Calculated properties

formula	symmetry	case	method	remark	result
layer of atomic fluorine adsorbed on the β-Mo2N(001) face terminated by both molybdenum and nitrogen	-	cell cross-section 1.08 nm^2	rev-vdW-DF2	the surface itself rearranges; at best metastable in rev-vdW-DF2; may be far too high, as forms that rebuild the surface were set aside	work function (20.4 per nm²) 7.35 eV; mean Bader charge per adsorbate (20.4 per nm²) -0.59 e
N-covered Cu(110) at a coverage of 1.4 N atoms/nm², starting from the clean surface	-	0.72 nm^2 surface supercell	rev-vdW-DF2//r²SCAN+rVV10	r2SCAN+rVV10 missed its lab check on level shifts	work function 4.89 eV; change in work function from the unmodified surface 0.17 eV
Cl-covered Mo(100) at a coverage of 5.1 Cl atoms/nm², starting from the clean surface	-	0.79 nm^2 surface supercell	RPBE//r²SCAN+rVV10	a rebuilt layer, which a real surface needn't reach; r2SCAN+rVV10 missed its lab check on level shifts; r2SCAN+rVV10's magnetism here may be an artefact	work function 4.81 eV; change in work function from the unmodified surface 0.90 eV
layer of adsorbed CO on silicon-terminated TiSi2 (111) with the C54 structure (Strukturbericht)	-	cell cross-section 1.36 nm^2	rev-vdW-DF2	-	work function (6.6 per nm²) 5.54 eV; mean Bader charge per adsorbate (6.6 per nm²) -0.41 e
an adlayer of CO on Sc/Si-terminated ScSi(010) (axes c < a < b)	-	1.16 nm² cell	rev-vdW-DF2	-	work function (0.9 per nm²) 3.39 eV; mean Bader charge per adsorbate (0.9 per nm²) -1.01 e; work function (3.4 per nm²) 4.64 eV; mean Bader charge per adsorbate (3.4 per nm²) -0.90 e; work function (4.3 per nm²) 4.73 eV; mean Bader charge per adsorbate (4.3 per nm²) -0.76 e
Cl adatom layer on CoSi2(110) terminated by both Co and Si atoms	-	cell cross-section 1.21 nm^2	rev-vdW-DF2	lies above a mixture of thinner and denser layers in rev-vdW-DF2	work function (12.4 per nm²) 5.41 eV; mean Bader charge per adsorbate (12.4 per nm²) -0.60 e
moly disilicide	#139	isolated 0.91 nm thick (110) slab, thickness of 4 atomic planes	RPBE on rescaled r²SCAN geometries	this method missed its lab check on elements' work functions	work function 4.05 eV
pseudomorphic Rh on monolayer h-BN	-	1 ML	r²SCAN+rVV10	-	work function 5.72 eV; shortest distance from the first layer to substrate N 3.44 Å; Bader charge per atom of the first layer 0.00 e; magnitude of the top layer's Hirshfeld spin moment per atom 1.18 μB; top layer's d-band centre relative to the Fermi level -1.99 eV
clean Ru(0001)	-	inhibitor layer of 1-octanethiol (bound by OctSH → C8H17S* + ½ H2), inhibitor coverage 0.6 nm⁻² (molecules), 1.57 nm² cell	r²SCAN+rVV10	-	work function 4.12 eV
gold	#225	suspended 1.52 nm diameter [110]-oriented nanowire, 30-atom repeat unit	r²SCAN	this method missed its lab check on elements' work functions	work function 5.13 eV
acetylacetonate (acac) adlayer on Ni/Si-terminated NiSi(111)	-	1.16 nm² cell, acac: acetylacetonate	rev-vdW-DF2	lies above a mixture of thinner and denser layers in rev-vdW-DF2	work function (3.5 per nm²) 3.08 eV; mean Bader charge per adsorbate (3.5 per nm²) -1.55 e
CH3CH(CH2)CH3-covered Al/Ni-terminated NiAl(110)	-	cell cross-section 0.94 nm^2	rev-vdW-DF2	the surface itself rearranges; at best metastable in rev-vdW-DF2; a forced packing, past saturation	work function (7.5 per nm²) 3.94 eV; mean Bader charge per adsorbate (7.5 per nm²) -0.63 e
epitaxial Nb film lattice-matched in plane to bare W-terminated WC(0001)	-	2 monolayers	r²SCAN+rVV10	-	work function 4.76 eV; shortest distance from the first layer to substrate W 2.80 Å; Bader charge per atom of the first layer 0.28 e; magnitude of the top layer's Hirshfeld spin moment per atom 0.00 μB; top layer's d-band centre relative to the Fermi level 0.87 eV
metallic rhodium	#225	isolated 0.76 nm thick (100) slab, 4 layers of atoms, upper face decorated with ordered oxygen adatoms at an areal density of 6.9 nm⁻²	PBEsol on rescaled r²SCAN geometries	this method missed its lab check on elements' work functions	work function (mean of the top and bottom faces) 5.36 eV
epitaxial Ta film lattice-matched in plane to single-layer MoS2	-	3 monolayers	r²SCAN+rVV10	-	work function 4.55 eV; shortest distance from the first layer to substrate S 2.46 Å; Bader charge per atom of the first layer 0.63 e; magnitude of the top layer's Hirshfeld spin moment per atom 0.56 μB; top layer's d-band centre relative to the Fermi level 1.21 eV
coherently strained Ir on Rh(111)	-	2 monolayers	r²SCAN+rVV10	the slab's magnetism may be an artefact	work function 5.60 eV; shortest distance from the first layer to substrate Rh 2.68 Å; Bader charge per atom of the first layer 0.03 e; magnitude of the top layer's Hirshfeld spin moment per atom 0.00 μB; top layer's d-band centre relative to the Fermi level -2.44 eV
CH3C* on Ir(211)	-	cell cross-section 1.09 nm^2	rev-vdW-DF2	-	work function (8.2 per nm²) 3.41 eV; mean Bader charge per adsorbate (8.2 per nm²) -0.27 e; work function (9.1 per nm²) 3.30 eV; mean Bader charge per adsorbate (9.1 per nm²) -0.27 e; work function (11.0 per nm²) 3.00 eV; mean Bader charge per adsorbate (11.0 per nm²) -0.27 e
scandium trialuminide	#221	isolated 0.43 nm thick (110) slab, 3 atomic layers, symmetric Al termination	r²SCAN	this method missed its lab check on elements' work functions; magnetic here, unlike the bulk, perhaps spuriously	work function 4.28 eV
WSi2	I4/mmm	free-standing 0.68 nm thick (110) film, 3 atomic layers, with 5.6 F atoms/nm² adsorbed in an ordered layer on the top face	RPBE on rescaled r²SCAN geometries	this method missed its lab check on elements' work functions	work function (mean of the top and bottom faces) 5.12 eV
adlayer of SiH on the Si termination of Mo3Si(110)	-	cell cross-section 1.35 nm^2	rev-vdW-DF2	-	work function (0.7 per nm²) 4.67 eV; mean Bader charge per adsorbate (0.7 per nm²) -0.15 e; work function (3.0 per nm²) 4.50 eV; mean Bader charge per adsorbate (3.0 per nm²) -0.13 e; work function (5.9 per nm²) 4.36 eV; mean Bader charge per adsorbate (5.9 per nm²) -0.09 e
In atom adsorbed on free-standing graphene containing a divacancy with 4 O-for-C substitutions around its edge	-	adatom binding site, substrate supercell of 70 atoms	r²SCAN+rVV10	-	work function (on the atom's side) 3.39 eV
coherently strained Pt on V(100)	-	3 monolayers	r²SCAN+rVV10	the slab's magnetism may be an artefact	work function 5.77 eV; shortest distance from the first layer to substrate V 2.55 Å; Bader charge per atom of the first layer -0.78 e; magnitude of the top layer's Hirshfeld spin moment per atom 0.25 μB; top layer's d-band centre relative to the Fermi level -2.03 eV
coherently strained Ru on Ni(110)	-	3 monolayers	r²SCAN+rVV10	-	work function 4.80 eV; shortest distance from the first layer to substrate Ni 2.54 Å; Bader charge per atom of the first layer -0.01 e; magnitude of the top layer's Hirshfeld spin moment per atom 0.07 μB; top layer's d-band centre relative to the Fermi level -1.69 eV
coherently strained Au on Nb(100)	-	2 monolayers	r²SCAN+rVV10	-	work function 4.42 eV; shortest distance from the first layer to substrate Nb 2.81 Å; Bader charge per atom of the first layer -0.62 e; magnitude of the top layer's Hirshfeld spin moment per atom 0.00 μB; top layer's d-band centre relative to the Fermi level -3.78 eV